Calculated properties

crystal & system & method & remark & result \\
\hline
adlayer of SiH$_3$ on the Si termination of Mo$_3$Si(110) & 1.35 nm² surface supercell & r2SCAN+rVV10//rev-vdW-DF2 & not checked against measurements; at best metastable in rev-vdW-DF2 & E$_{form}$ per adsorbate (mean, 8.9 nm⁻², reference states SiH$_4$(g), H$_2$(g)) -0.29 eV \\
atomic B adlayer on Co(0001) & 0.85 nm² surface supercell & r2SCAN+rVV10//rev-vdW-DF2 & not checked against measurements; the surface itself rearranges; at best metastable in rev-vdW-DF2; lies above a mixture of thinner and denser layers in rev-vdW-DF2; its magnetic state may differ from rev-vdW-DF2's; may be far too high, as forms that rebuild the surface were set aside & E$_{form}$ per adsorbate (mean, 11.8 nm⁻², reference states BH$_3$(g), H$_2$(g)) -0.86 eV \\
Co/Si-terminated CoSi(100) with an adlayer of C atoms & 1.17 nm² surface supercell & RPBE//rev-vdW-DF2 & not checked against measurements; the surface itself rearranges & E$_{form}$ per adsorbate (mean, 0.9 nm⁻², reference states CH$_4$(g), H$_2$(g)) 3.09 eV; E$_{form}$ per adsorbate (mean, 3.4 nm⁻², reference states CH$_4$(g), H$_2$(g)) 3.09 eV; E$_{form}$ per adsorbate (mean, 5.1 nm⁻², reference states CH$_4$(g), H$_2$(g)) 2.96 eV; E$_{form}$ per adsorbate (mean, 6.8 nm⁻², reference states CH$_4$(g), H$_2$(g)) 2.95 eV; E$_{form}$ per adsorbate (mean, 8.5 nm⁻², reference states CH$_4$(g), H$_2$(g)) 3.01 eV \\
surface-bound CH on the mixed Al/Sc-terminated (111) plane of Al$_3$Sc & 1.16 nm² surface supercell & r2SCAN+rVV10//rev-vdW-DF2 & not checked against measurements; the surface itself rearranges; may be far too high, as forms that rebuild the surface were set aside & E$_{form}$ per adsorbate (mean, 9.5 nm⁻², reference states CH$_4$(g), H$_2$(g)) 1.28 eV \\
an adlayer of SiF on W(110) & 1.14 nm² cell & r2SCAN+rVV10//rev-vdW-DF2 & - & average formation energy ΔE$_{form}$ per adsorbed species at 0.9 adsorbates/nm², with gaseous HF, SiH$_4$ and H$_2$ as references -3.06 eV; average formation energy ΔE$_{form}$ per adsorbed species at 2.6 adsorbates/nm², with gaseous HF, SiH$_4$ and H$_2$ as references -3.07 eV; average formation energy ΔE$_{form}$ per adsorbed species at 5.3 adsorbates/nm², with gaseous HF, SiH$_4$ and H$_2$ as references -3.03 eV; average formation energy ΔE$_{form}$ per adsorbed species at 7.9 adsorbates/nm², with gaseous HF, SiH$_4$ and H$_2$ as references -2.97 eV; average formation energy ΔE$_{form}$ per adsorbed species at 8.8 adsorbates/nm², with gaseous HF, SiH$_4$ and H$_2$ as references -2.91 eV; average formation energy ΔE$_{form}$ per adsorbed species at 10.5 adsorbates/nm², with gaseous HF, SiH$_4$ and H$_2$ as references -2.80 eV \\
atomic O adlayer on Cu(111) & 0.9 nm² surface supercell & optB88-vdW//rev-vdW-DF2 & the surface itself rearranges; at best metastable in rev-vdW-DF2; lies above a mixture of thinner and denser layers in rev-vdW-DF2; may be far too high, as forms that rebuild the surface were set aside & mean energy of formation per adsorbate from O$_2$(g) at 11.1 per nm² -1.20 eV \\
N/Ti-terminated TiN(100) with an adlayer of F atoms & 1.07 nm² surface supercell & rev-vdW-DF2 & not checked against measurements & mean energy of formation per adsorbate from F$_2$(g) at 0.9 per nm² -4.34 eV; mean energy of formation per adsorbate from F$_2$(g) at 3.7 per nm² -4.26 eV; mean energy of formation per adsorbate from F$_2$(g) at 5.6 per nm² -4.19 eV; mean energy of formation per adsorbate from F$_2$(g) at 7.5 per nm² -4.10 eV; mean energy of formation per adsorbate from F$_2$(g) at 9.3 per nm² -4.04 eV; mean energy of formation per adsorbate from F$_2$(g) at 11.2 per nm² -4.00 eV \\
surface-bound CH$_3$O on the (211) facet of rhodium & 1.07 nm² surface supercell & RPBE//rev-vdW-DF2 & the surface itself rearranges & average formation energy ΔE$_{form}$ per adsorbed species at 10.3 adsorbates/nm², with gaseous CH$_4$, H$_2$O and H$_2$ as references 2.22 eV \\
surface-bound NH on the mixed Al/Ir-terminated (110) plane of IrAl & 1.02 nm² surface supercell & optB88-vdW//rev-vdW-DF2 & not checked against measurements; the surface itself rearranges & E$_{form}$ per adsorbate (mean, 9.8 nm⁻², reference states NH$_3$(g), H$_2$(g)) -0.13 eV; E$_{form}$ per adsorbate (mean, 11.7 nm⁻², reference states NH$_3$(g), H$_2$(g)) 0.05 eV; E$_{form}$ per adsorbate (mean, 12.7 nm⁻², reference states NH$_3$(g), H$_2$(g)) 0.14 eV; E$_{form}$ per adsorbate (mean, 13.7 nm⁻², reference states NH$_3$(g), H$_2$(g)) 0.24 eV \\
surface-bound Al(CH$_3$) on the mixed Al/Rh-terminated (110) plane of RhAl & 1.01 nm² surface supercell & r2SCAN+rVV10//rev-vdW-DF2 & not checked against measurements & integral formation energy per adsorbate at 1.0 nm⁻², Al(s)/CH$_4$(g)/H$_2$(g) references -1.01 eV; integral formation energy per adsorbate at 2.0 nm⁻², Al(s)/CH$_4$(g)/H$_2$(g) references -1.03 eV; integral formation energy per adsorbate at 4.0 nm⁻², Al(s)/CH$_4$(g)/H$_2$(g) references -1.06 eV; integral formation energy per adsorbate at 5.9 nm⁻², Al(s)/CH$_4$(g)/H$_2$(g) references -1.00 eV; integral formation energy per adsorbate at 6.9 nm⁻², Al(s)/CH$_4$(g)/H$_2$(g) references -0.88 eV; integral formation energy per adsorbate at 7.9 nm⁻², Al(s)/CH$_4$(g)/H$_2$(g) references -0.77 eV \\
adlayer of NH$_2$ on the Si termination of TaSi$_2$(10$\bar{1}$2) & 1.53 nm² surface supercell & rev-vdW-DF2 & not checked against measurements; the surface itself rearranges; lies above a mixture of thinner and denser layers in rev-vdW-DF2 & E$_{form}$ per adsorbate (mean, 13.8 nm⁻², reference states NH$_3$(g), H$_2$(g)) -0.39 eV \\
an adlayer of SiH on Mo/Si-terminated tetragonal MoSi2(110) & 1.25 nm² cell & RPBE//rev-vdW-DF2 & not checked against measurements; at best metastable in rev-vdW-DF2 & E$_{form}$ per adsorbate (mean, 11.2 nm⁻², reference states SiH$_4$(g), H$_2$(g)) -0.20 eV \\
SiH$_3$ adsorbate layer on the Si termination of C49-TiSi$_2$(021) (axis convention a < c < b) & 1.36 nm² surface supercell & RPBE//rev-vdW-DF2 & not checked against measurements; the surface itself rearranges & E$_{form}$ per adsorbate (mean, 8.1 nm⁻², reference states SiH$_4$(g), H$_2$(g)) 0.26 eV \\
(001) facet of θ-CuAl$_2$, Al-terminated, with adsorbed CH$_3$O & 1.46 nm² surface supercell & optB88-vdW//rev-vdW-DF2 & not checked against measurements; the surface itself rearranges & average formation energy ΔE$_{form}$ per adsorbed species at 5.5 adsorbates/nm², with gaseous CH$_4$, H$_2$O and H$_2$ as references -0.55 eV; average formation energy ΔE$_{form}$ per adsorbed species at 8.2 adsorbates/nm², with gaseous CH$_4$, H$_2$O and H$_2$ as references -0.56 eV \\
an adlayer of HCOO on Mo(321) & 1.11 nm² cell & RPBE//rev-vdW-DF2 & - & average formation energy ΔE$_{form}$ per adsorbed species at 0.9 adsorbates/nm², with gaseous H$_2$O, CH$_4$ and H$_2$ as references 0.28 eV; average formation energy ΔE$_{form}$ per adsorbed species at 2.7 adsorbates/nm², with gaseous H$_2$O, CH$_4$ and H$_2$ as references 0.37 eV; average formation energy ΔE$_{form}$ per adsorbed species at 3.6 adsorbates/nm², with gaseous H$_2$O, CH$_4$ and H$_2$ as references 0.67 eV; average formation energy ΔE$_{form}$ per adsorbed species at 5.4 adsorbates/nm², with gaseous H$_2$O, CH$_4$ and H$_2$ as references 0.68 eV; average formation energy ΔE$_{form}$ per adsorbed species at 8.1 adsorbates/nm², with gaseous H$_2$O, CH$_4$ and H$_2$ as references 1.26 eV; average formation energy ΔE$_{form}$ per adsorbed species at 9.0 adsorbates/nm², with gaseous H$_2$O, CH$_4$ and H$_2$ as references 1.50 eV \\
adlayer of N(CH$_3$)$_2$ on the Al termination of RuAl(100) & 1.07 nm² surface supercell & optB88-vdW//rev-vdW-DF2 & not checked against measurements & average formation energy ΔE$_{form}$ per adsorbed species at 0.9 adsorbates/nm², with gaseous CH$_4$, NH$_3$ and H$_2$ as references 0.73 eV; average formation energy ΔE$_{form}$ per adsorbed species at 1.9 adsorbates/nm², with gaseous CH$_4$, NH$_3$ and H$_2$ as references 0.69 eV; average formation energy ΔE$_{form}$ per adsorbed species at 2.8 adsorbates/nm², with gaseous CH$_4$, NH$_3$ and H$_2$ as references 0.66 eV; average formation energy ΔE$_{form}$ per adsorbed species at 3.7 adsorbates/nm², with gaseous CH$_4$, NH$_3$ and H$_2$ as references 0.75 eV; average formation energy ΔE$_{form}$ per adsorbed species at 4.7 adsorbates/nm², with gaseous CH$_4$, NH$_3$ and H$_2$ as references 0.79 eV; average formation energy ΔE$_{form}$ per adsorbed species at 5.6 adsorbates/nm², with gaseous CH$_4$, NH$_3$ and H$_2$ as references 1.11 eV \\